Relaxed structures from a DFT study of Au on Al's site at the Sb core of the 90° Shockley partial in AlSb (F-43m)

They can include metastable forms and reference structures, such as a clean host or a free molecule. Learned potentials proposed many of the starting structures, and made any amorphous part.

The defect in the dipole's cell (Al287AuSb288), relaxed in r2SCAN:
576
Lattice="21.3824 -21.4636 0.0156 23.9224 21.4636 -0.0279 0 0 17.4789" pbc="T T T"
Al 24.75 -17.431 0.014
Sb 24.638 -14.756 0.009
Al 19.605 -13.847 0.01
Sb 11.962 -11.172 0.019
Sb 19.566 -11.165 0.009
Sb 27.092 -11.157 0.003
Al 22.091 -10.278 0.007
Sb 22.123 -7.599 0.008
Sb 29.62 -7.621 0.002
Al 32.134 -6.76 0.022
Al 9.374 -6.674 0.016
Al 17.093 -6.691 0.001
Al 24.647 -6.702 0.006
Sb 32.185 -4.092 0.026
Sb 9.28 -3.99 0.018
Sb 17.221 -4.013 -0.002
Sb 24.772 -4.023 0.004
Al 4.174 -3.124 0.012
Al 19.788 -3.125 0.003
Al 27.3 -3.118 -0.002
Sb 20.157 -0.463 0
Al 1.237 0.456 0.019
Sb 23.037 3.125 0.001
Sb 30.747 3.079 -0.008
Sb 38.604 3.104 0.004
Sb 15.634 3.264 -0.002
Al 25.581 4.031 0.005
Al 18.132 4.086 0.004
Sb 33.343 6.636 0.033
Sb 18.204 6.741 0.011
Sb 25.698 6.708 0.004
Al 20.708 7.619 0.003
Al 28.239 7.588 0.012
Al 35.879 7.58 0
Sb 13.216 10.258 -0.008
Sb 20.728 10.285 0.008
Sb 28.272 10.273 0.003
Al 15.717 11.138 0.035
Al 23.233 11.187 -0.002
Al 30.805 11.169 0.015
Sb 23.189 13.863 -0.006
Sb 30.774 13.859 -0.004
Al 18.176 14.687 -0.006
Al 25.7 14.757 -0.01
Sb 25.582 17.435 -0.02
Al 20.534 18.318 -0.018
Sb 3.795 -0.454 0.084
Al 8.658 0.449 0.075
Al 33.369 3.917 0.123
Sb 15.682 13.799 0.085
Al 34.682 -3.207 0.212
Al 15.102 0.675 0.301
Sb 35.159 -0.566 0.687
Al 12.724 0.669 1.428
Sb 37.83 -0.632 1.912
Sb 13.319 -3.895 2.025
Al 13.26 -6.604 2.12
Al 26.478 0.455 2.114
Sb 11.942 3.176 2.066
Al 7.068 4.085 2.143
Al 9.479 7.638 2.126
Sb 18.491 -18.32 2.189
Al 21.002 -17.421 2.195
Sb 20.874 -14.748 2.192
Sb 28.369 -14.72 2.173
Al 15.772 -13.868 2.194
Al 23.385 -13.858 2.191
Sb 15.76 -11.168 2.188
Sb 23.339 -11.185 2.189
Sb 30.832 -11.175 2.172
Al 18.298 -10.271 2.196
Al 25.846 -10.288 2.191
Al 33.35 -10.348 2.188
Al 10.697 -10.239 2.209
Sb 33.335 -7.702 2.195
Sb 18.334 -7.583 2.202
Sb 25.864 -7.622 2.19
Sb 10.708 -7.523 2.198
Al 28.375 -6.75 2.185
Al 20.877 -6.7 2.195
Sb 28.447 -4.087 2.183
Sb 5.492 -4 2.205
Sb 21.007 -4.019 2.201
Al 38.222 -3.265 2.185
Al 30.949 -3.237 2.204
Al 8.018 -3.051 2.241
Al 15.961 -3.074 2.162
Al 23.552 -3.113 2.187
Sb 31.353 -0.618 2.153
Sb 23.909 -0.447 2.169
Al 5.1 0.463 2.249
Al 19.031 0.456 2.214
Al 42.79 0.476 2.15
Sb 4.611 3.118 2.182
Sb 19.3 3.125 2.191
Sb 26.855 3.12 2.174
Al 37.215 3.936 2.189
Al 21.815 4.03 2.189
Al 29.448 3.973 2.187
Al 14.39 4.155 2.158
Sb 37.163 6.649 2.175
Sb 21.932 6.704 2.188
Sb 29.521 6.67 2.186
Sb 14.455 6.795 2.189
Al 32.078 7.548 2.228
Al 16.968 7.616 2.196
Al 24.449 7.611 2.188
Sb 16.973 10.272 2.211
Sb 24.487 10.29 2.185
Sb 32.097 10.262 2.197
Al 19.471 11.167 2.192
Al 27.01 11.186 2.185
Sb 19.426 13.835 2.19
Sb 26.981 13.87 2.178
Al 21.918 14.745 2.179
Al 29.505 14.779 2.183
Sb 21.795 17.418 2.166
Al 24.285 18.329 2.162
Sb 23.935 21.001 2.165
Al 35.814 -6.802 2.301
Sb 16.527 -0.448 2.259
Sb 34.656 3.015 2.314
Sb 35.748 -4.143 2.437
Sb 7.703 -0.376 2.413
Au 33.751 0.487 2.695
Sb 12.775 -0.408 3.961
Al 38.879 0.457 4.212
Sb 14.506 -7.52 4.341
Al 12.153 -3.011 4.267
Sb 27.596 -0.466 4.334
Sb 41.478 -0.455 4.272
Al 30.128 0.413 4.257
Sb 15.562 3.122 4.32
Al 41.114 4.03 4.343
Al 10.743 4.127 4.278
Sb 10.726 6.78 4.3
Sb 25.561 17.42 4.348
Al 20.533 18.342 4.341
Sb 22.259 -18.334 4.379
Al 24.756 -17.429 4.382
Sb 17.075 -14.753 4.374
Sb 24.632 -14.76 4.377
Al 19.601 -13.858 4.377
Al 27.129 -13.863 4.373
Sb 11.962 -11.186 4.386
Sb 19.567 -11.178 4.375
Sb 27.078 -11.199 4.373
Al 22.091 -10.287 4.375
Al 29.582 -10.325 4.363
Al 14.488 -10.231 4.364
Sb 29.574 -7.675 4.372
Sb 22.126 -7.61 4.374
Al 32.095 -6.885 4.384
Al 17.07 -6.659 4.384
Al 24.645 -6.707 4.373
Al 9.451 -6.554 4.388
Sb 32.077 -4.256 4.376
Sb 39.465 -4.085 4.391
Sb 17.165 -3.969 4.395
Sb 24.766 -4.032 4.371
Sb 9.478 -3.819 4.391
Al 4.145 -3.136 4.378
Al 19.756 -3.106 4.382
Al 27.289 -3.133 4.367
Sb 3.783 -0.464 4.373
Sb 20.14 -0.444 4.448
Al 15.276 0.441 4.424
Al 1.253 0.462 4.353
Al 22.705 0.457 4.386
Sb 23.05 3.124 4.369
Sb 30.705 3.054 4.385
Sb 38.579 3.122 4.355
Sb 8.248 3.256 4.357
Al 18.065 4.018 4.369
Al 25.595 4.027 4.358
Sb 33.337 6.608 4.43
Sb 18.174 6.691 4.378
Sb 25.712 6.71 4.364
Al 13.22 7.65 4.37
Al 20.683 7.588 4.371
Al 28.253 7.601 4.362
Al 35.874 7.561 4.366
Sb 13.21 10.295 4.376
Sb 20.714 10.26 4.37
Sb 28.297 10.296 4.363
Al 15.725 11.129 4.399
Al 23.219 11.171 4.369
Al 30.833 11.213 4.371
Sb 15.7 13.78 4.436
Sb 23.177 13.847 4.363
Sb 30.839 13.922 4.36
Al 18.176 14.71 4.381
Al 25.687 14.744 4.359
Al 33.346 3.875 4.468
Al 34.467 -3.213 4.626
Al 8.817 0.667 4.682
Sb 33.919 -0.606 5.182
Al 11.187 0.661 5.797
Sb 31.308 -0.691 6.366
Sb 11.921 3.17 6.443
Sb 15.771 -11.151 6.545
Sb 30.834 -11.181 6.547
Al 13.255 -6.603 6.545
Sb 13.31 -3.892 6.538
Sb 37.874 -0.503 6.459
Al 26.453 0.473 6.536
Al 42.771 0.461 6.458
Al 14.414 4.049 6.516
Al 21.804 4.016 6.55
Al 29.408 4.009 6.531
Sb 14.442 6.714 6.536
Al 9.484 7.626 6.501
Al 24.447 7.597 6.548
Al 27.007 11.169 6.547
Sb 19.435 13.809 6.549
Sb 26.97 13.851 6.541
Al 21.919 14.749 6.544
Al 29.492 14.752 6.539
Sb 21.797 17.427 6.527
Al 24.289 18.336 6.531
Sb 23.954 21.014 6.505
Sb 18.472 -18.332 6.558
Al 20.989 -17.432 6.564
Sb 20.865 -14.757 6.565
Sb 28.367 -14.717 6.573
Al 23.378 -13.866 6.564
Al 15.8 -13.841 6.558
Sb 23.332 -11.192 6.563
Al 18.308 -10.269 6.557
Al 25.84 -10.295 6.556
Al 33.343 -10.329 6.579
Al 10.697 -10.244 6.569
Sb 33.333 -7.682 6.59
Sb 18.345 -7.588 6.553
Sb 25.855 -7.629 6.561
Sb 10.707 -7.529 6.569
Al 28.367 -6.767 6.559
Al 35.834 -6.831 6.636
Al 20.885 -6.703 6.558
Sb 28.424 -4.108 6.563
Sb 5.467 -4.033 6.553
Sb 21.015 -4.027 6.554
Al 30.935 -3.315 6.551
Al 38.205 -3.18 6.56
Al 7.982 -3.076 6.557
Al 23.559 -3.119 6.557
Al 15.923 -3.041 6.602
Sb 23.922 -0.456 6.563
Al 4.902 0.458 6.593
Al 18.835 0.457 6.622
Sb 4.606 3.13 6.555
Sb 19.277 3.114 6.557
Sb 26.833 3.134 6.551
Al 37.283 4.015 6.573
Al 7.074 4.089 6.57
Sb 21.926 6.695 6.554
Sb 29.504 6.696 6.554
Sb 37.197 6.702 6.551
Al 16.946 7.591 6.562
Al 32.056 7.579 6.58
Sb 16.965 10.253 6.581
Sb 24.483 10.277 6.55
Sb 32.089 10.282 6.562
Al 19.469 11.144 6.555
Sb 35.788 -4.181 6.705
Sb 7.396 -0.45 6.655
Sb 34.754 3.082 6.697
Sb 16.223 -0.369 6.771
Al 35.432 0.482 7.044
Sb 11.148 -0.434 8.316
Al 11.799 -3.039 8.627
Al 30.325 0.449 8.628
Al 39.139 0.44 8.59
Al 10.753 4.108 8.638
Sb 22.255 -18.338 8.749
Sb 24.638 -14.756 8.749
Sb 17.073 -14.746 8.748
Al 27.125 -13.817 8.744
Sb 19.563 -11.169 8.749
Sb 27.093 -11.155 8.743
Al 14.496 -10.264 8.735
Al 22.089 -10.279 8.748
Al 29.605 -10.283 8.731
Sb 14.536 -7.569 8.709
Sb 22.122 -7.6 8.749
Sb 29.622 -7.618 8.744
Al 17.091 -6.693 8.742
Al 24.646 -6.702 8.747
Sb 39.468 -4.124 8.717
Sb 17.219 -4.014 8.739
Sb 24.77 -4.022 8.748
Al 4.172 -3.126 8.749
Al 19.786 -3.126 8.744
Al 27.298 -3.116 8.741
Sb 20.158 -0.464 8.741
Sb 27.736 -0.455 8.675
Sb 41.651 -0.468 8.68
Al 22.689 0.461 8.728
Sb 8.309 3.127 8.724
Sb 23.036 3.125 8.739
Sb 30.7 3.106 8.711
Sb 38.592 3.086 8.746
Sb 15.639 3.264 8.736
Al 25.58 4.032 8.735
Al 41.113 4.037 8.727
Al 18.134 4.088 8.743
Sb 18.205 6.743 8.747
Sb 25.696 6.709 8.74
Sb 10.718 6.759 8.683
Al 13.225 7.605 8.72
Al 20.71 7.619 8.74
Al 28.237 7.588 8.741
Al 35.873 7.572 8.736
Sb 13.218 10.253 8.73
Sb 20.728 10.286 8.744
Sb 28.27 10.273 8.739
Al 23.234 11.186 8.735
Al 30.803 11.168 8.749
Sb 23.188 13.862 8.73
Sb 30.773 13.857 8.733
Al 18.181 14.679 8.729
Al 25.7 14.755 8.728
Sb 25.581 17.433 8.716
Al 20.54 18.315 8.717
Al 24.751 -17.431 8.753
Al 19.6 -13.851 8.751
Sb 11.959 -11.178 8.759
Al 32.135 -6.755 8.768
Al 9.372 -6.675 8.755
Sb 32.192 -4.082 8.768
Sb 9.278 -3.992 8.757
Sb 3.793 -0.456 8.821
Al 8.656 0.445 8.808
Al 1.237 0.454 8.754
Al 33.311 3.941 8.815
Sb 33.328 6.648 8.769
Al 15.72 11.129 8.768
Sb 15.689 13.787 8.81
Al 34.713 -3.271 8.952
Al 15.103 0.676 9.044
Sb 35.258 -0.668 9.493
Al 12.728 0.669 10.154
Sb 37.905 -0.663 10.68
Sb 13.318 -3.893 10.764
Sb 11.944 3.175 10.803
Sb 18.495 -18.322 10.928
Al 21.006 -17.419 10.934
Sb 20.876 -14.746 10.931
Sb 28.369 -14.723 10.912
Al 15.755 -13.891 10.933
Al 23.388 -13.853 10.93
Sb 15.75 -11.186 10.927
Sb 23.345 -11.178 10.928
Sb 30.832 -11.18 10.911
Al 33.351 -10.358 10.926
Al 18.29 -10.281 10.935
Al 25.853 -10.276 10.931
Al 10.696 -10.238 10.947
Sb 33.339 -7.714 10.932
Sb 18.329 -7.591 10.942
Sb 25.88 -7.604 10.929
Sb 10.707 -7.523 10.937
Al 20.873 -6.703 10.936
Al 28.393 -6.722 10.924
Al 13.259 -6.602 10.859
Sb 5.49 -4.002 10.943
Sb 21.003 -4.022 10.942
Sb 28.488 -4.047 10.923
Al 38.259 -3.306 10.931
Al 31.002 -3.181 10.945
Al 15.961 -3.072 10.902
Al 23.548 -3.113 10.929
Sb 31.33 -0.505 10.875
Sb 23.899 -0.446 10.914
Al 26.461 0.464 10.859
Al 42.801 0.475 10.882
Sb 4.612 3.116 10.92
Sb 19.302 3.127 10.93
Sb 26.842 3.127 10.915
Al 37.185 3.889 10.927
Al 21.818 4.03 10.93
Al 29.426 3.992 10.923
Al 7.069 4.082 10.88
Al 14.392 4.154 10.895
Sb 37.136 6.611 10.914
Sb 21.932 6.705 10.928
Sb 29.51 6.683 10.926
Sb 14.457 6.793 10.928
Al 9.479 7.634 10.865
Al 16.97 7.615 10.934
Al 24.45 7.61 10.927
Sb 16.975 10.27 10.95
Sb 24.486 10.289 10.924
Sb 32.092 10.27 10.936
Al 19.474 11.164 10.93
Al 27.01 11.183 10.924
Sb 19.429 13.831 10.928
Sb 26.98 13.868 10.917
Al 21.922 14.741 10.917
Al 29.504 14.776 10.921
Sb 21.798 17.415 10.904
Al 24.288 18.326 10.9
Sb 23.943 21 10.902
Al 35.832 -6.855 11.041
Al 8.016 -3.053 10.979
Sb 16.53 -0.447 10.999
Al 5.099 0.462 10.986
Al 19.033 0.457 10.956
Al 32.065 7.562 10.963
Sb 7.702 -0.379 11.147
Sb 34.536 3.035 11.054
Sb 35.793 -4.207 11.164
Al 33.78 0.454 11.395
Sb 12.767 -0.404 12.694
Al 12.151 -3.009 13.005
Sb 41.511 -0.459 13.011
Al 30.102 0.452 13.015
Al 38.927 0.457 12.968
Al 10.745 4.124 13.014
Sb 10.726 6.777 13.039
Sb 22.263 -18.334 13.117
Al 24.759 -17.428 13.119
Sb 17.073 -14.754 13.112
Sb 24.633 -14.759 13.115
Al 19.601 -13.858 13.114
Al 27.13 -13.862 13.111
Sb 11.961 -11.186 13.124
Sb 19.567 -11.178 13.114
Sb 27.079 -11.198 13.111
Al 22.093 -10.286 13.113
Al 29.582 -10.325 13.1
Al 14.487 -10.233 13.103
Sb 29.574 -7.674 13.109
Sb 22.129 -7.608 13.113
Sb 14.505 -7.521 13.078
Al 32.095 -6.893 13.116
Al 17.069 -6.66 13.123
Al 24.649 -6.702 13.112
Al 9.45 -6.554 13.127
Sb 32.087 -4.26 13.107
Sb 39.482 -4.102 13.146
Sb 17.164 -3.97 13.134
Sb 24.772 -4.027 13.108
Sb 9.477 -3.82 13.129
Al 4.146 -3.138 13.117
Al 19.754 -3.106 13.122
Al 27.296 -3.127 13.105
Sb 3.786 -0.465 13.114
Sb 27.588 -0.456 13.079
Al 1.255 0.462 13.093
Al 22.703 0.46 13.133
Sb 15.562 3.123 13.059
Sb 23.05 3.126 13.113
Sb 30.675 3.087 13.136
Sb 38.573 3.116 13.092
Sb 8.25 3.254 13.095
Al 18.066 4.019 13.108
Al 25.595 4.03 13.108
Al 41.113 4.03 13.077
Sb 18.174 6.692 13.119
Sb 25.711 6.712 13.108
Al 13.221 7.645 13.109
Al 20.683 7.588 13.112
Al 28.252 7.601 13.112
Al 35.876 7.562 13.109
Sb 13.212 10.29 13.115
Sb 20.714 10.26 13.112
Sb 28.296 10.296 13.107
Al 15.73 11.116 13.145
Al 23.22 11.17 13.11
Al 30.831 11.215 13.114
Sb 23.177 13.847 13.104
Sb 30.837 13.923 13.101
Al 18.186 14.695 13.125
Al 25.687 14.743 13.1
Sb 25.561 17.419 13.089
Al 20.546 18.334 13.084
Sb 20.14 -0.444 13.19
Al 15.272 0.443 13.159
Al 33.3 3.937 13.24
Sb 33.325 6.643 13.174
Sb 15.711 13.764 13.19
Al 34.509 -3.304 13.342
Al 8.813 0.665 13.415
Sb 34.005 -0.683 13.866
Al 11.187 0.662 14.54
Sb 31.359 -0.677 15.067
Sb 37.914 -0.504 15.194
Al 42.78 0.463 15.207
Sb 11.92 3.17 15.183
Al 9.485 7.626 15.239
Sb 23.96 21.014 15.249
Sb 18.475 -18.331 15.292
Al 20.992 -17.431 15.3
Sb 20.867 -14.755 15.303
Sb 28.368 -14.717 15.311
Al 23.38 -13.864 15.302
Al 15.803 -13.839 15.298
Sb 23.335 -11.189 15.301
Sb 30.834 -11.181 15.284
Sb 15.773 -11.149 15.283
Al 18.31 -10.268 15.296
Al 25.843 -10.292 15.294
Al 33.344 -10.33 15.315
Al 10.697 -10.242 15.309
Sb 33.335 -7.683 15.324
Sb 18.346 -7.587 15.291
Sb 25.86 -7.624 15.298
Sb 10.707 -7.528 15.307
Al 28.373 -6.76 15.297
Al 20.886 -6.702 15.296
Al 13.255 -6.603 15.283
Sb 28.438 -4.098 15.297
Sb 5.467 -4.031 15.294
Sb 21.016 -4.026 15.291
Sb 13.31 -3.891 15.275
Al 30.955 -3.308 15.284
Al 38.209 -3.186 15.303
Al 7.984 -3.078 15.296
Al 23.56 -3.118 15.294
Al 15.922 -3.042 15.341
Sb 23.927 -0.455 15.306
Al 4.905 0.46 15.334
Al 26.459 0.474 15.292
Sb 4.607 3.131 15.294
Sb 19.276 3.114 15.297
Sb 26.837 3.135 15.302
Al 14.413 4.05 15.254
Al 21.804 4.017 15.293
Al 29.414 4.005 15.319
Al 37.288 4.021 15.311
Al 7.076 4.089 15.309
Sb 14.441 6.714 15.277
Sb 21.926 6.696 15.296
Sb 29.506 6.694 15.306
Sb 37.2 6.707 15.291
Al 16.947 7.59 15.305
Al 24.447 7.598 15.293
Al 32.055 7.584 15.341
Sb 16.965 10.252 15.33
Sb 24.483 10.278 15.292
Sb 32.088 10.287 15.306
Al 19.47 11.142 15.299
Al 27.007 11.17 15.291
Sb 19.437 13.807 15.299
Sb 26.97 13.853 15.283
Al 21.92 14.748 15.287
Al 29.493 14.753 15.281
Sb 21.8 17.426 15.275
Al 24.292 18.336 15.274
Al 35.836 -6.833 15.383
Sb 7.403 -0.451 15.398
Al 18.833 0.459 15.361
Sb 34.752 3.099 15.416
Sb 35.79 -4.182 15.47
Sb 16.22 -0.369 15.508
Al 35.485 0.514 15.716
Sb 11.151 -0.435 17.062
Al 39.138 0.455 17.345
Sb 14.538 -7.565 17.446
Al 11.803 -3.042 17.368
Sb 27.772 -0.462 17.41
Sb 41.648 -0.465 17.423
Al 30.394 0.414 17.408
Al 10.754 4.11 17.378
Sb 10.718 6.761 17.422
Sb 22.253 -18.337 17.488
Sb 17.079 -14.738 17.487
Al 27.125 -13.818 17.483
Al 14.5 -10.26 17.473
Al 29.604 -10.285 17.468
Sb 39.459 -4.115 17.47
Al 22.69 0.461 17.468
Sb 8.308 3.13 17.465
Al 41.121 4.044 17.46
Al 13.224 7.609 17.461
